Formula  Symmetry  Method  Elastic stiffness constant C44 [GPa]  Voigt-Reuss-Hill Poisson ratio ν_VRH  Speed of sound (longitudinal, polycrystalline) [km/s]  v_t (polycrystal) [km/s]  Debye temperature derived from elastic moduli [K]
Zr6C2O  P-31m  MACE-MPA-0 (machine-learned potential)  51.74  0.291  5.901  3.206  415.8
Au2CuAl  P4/mmm  PET-OMAD-S (machine-learned potential)  60.95  0.408  3.634  1.433  196.4